DFT results

amorphous InGaZnO4 of low density (4.75 g/cm³), H atom (neighbours In at 1.71 Å (which has 3 O); nearest O at 2.70 and 3.15 Å) at interstitial H (charge -1; as H on metal; nearest metals In at 1.7 Å, Zn at 2.8 Å, Ga at 3.6 Å and Ga at 3.8 Å) | DFT-r2SCAN (remark: such values missed their lab check, which had only other elements; a learned potential made the glass; usually not the lowest form at this charge) | C_Q(²H) 0.066 MHz | quadrupole asymmetry parameter η 0.02